Calculated properties

| Compound | System | Theory | Remark | Quadrupole coupling C_Q of ¹⁷O [MHz] |
|---|---|---|---|---|
| low-density amorphous InGaZnO4 (4.75 g/cm³) | O atom (bonded to 2 In and 1 Ga; 3.32 Å from the defect) at an O vacancy (charge +2; the missing O was bonded to 1 In and 2 Ga; nearest metals Ga at 1.9 Å, Ga at 2.0 Å, In at 2.4 Å, Ga at 3.3 Å and Ga at 3.5 Å) | LAK on r2SCAN geometries | such values missed their lab check; a learned potential made the glass | 4.18 |